Simulation summary

* baddeleyite-type hafnium dioxide, Nb–Ba complex (Nb_Hf–Ba_Hf), charge -2, spin 1/2, about C1 symmetry, nucleus: Nb with 7 O at 1.92 to 2.38 Å, part of the defect and with the most spin: PBEsol on HSE06 geometries (remark: transition-metal guests' couplings missed their lab check; much of the isotropic part may be the PAW potential's error; the PAW potential put a test molecule's isotropic part far off; the orbital term is left out, and may be large) ⁹³Nb Fermi contact hyperfine coupling a_iso -147 MHz